Calculated properties

Task: estimate the r2SCAN+rVV10 result for a-As$_{45}$Te$_{29}$Se$_{26}$ (remark: a learned potential made the glass; this method failed its lab check; its conductivities tend to be low).
Answer: Allen-Feldman thermal conductivity (600 K) 0.135 W/(m K)

Task: estimate the r2SCAN+rVV10 result for amorphous Hf75Si25 oxide (remark: a learned potential made the glass; this method failed its lab check; its conductivities tend to be low).
Answer: Allen-Feldman thermal conductivity (600 K) 0.835 W/(m K)

Q: What does r2SCAN+rVV10 give for a-Si$_{44.3}$N$_{49.5}$H$_{6.2}$ (at.%, density 2.8 g/cm³) (remark: a learned potential made the glass; this method failed its lab check; its conductivities tend to be low)?
A: The Allen-Feldman thermal conductivity (600 K) is 1.55 W/(m K).

Task: estimate the r2SCAN+rVV10 result for amorphous 41.9SnO$_2$·16.3In$_2$O$_3$·20.9ZnO·20.9ZrO$_2$ (remark: a learned potential made the glass; this method failed its lab check; its conductivities tend to be low).
Answer: Allen-Feldman thermal conductivity (100 K) 0.455 W/(m K), Allen-Feldman thermal conductivity (150 K) 0.612 W/(m K), Allen-Feldman thermal conductivity (200 K) 0.723 W/(m K), Allen-Feldman thermal conductivity (250 K) 0.799 W/(m K), Allen-Feldman thermal conductivity (400 K) 0.918 W/(m K) and Allen-Feldman thermal conductivity (500 K) 0.953 W/(m K)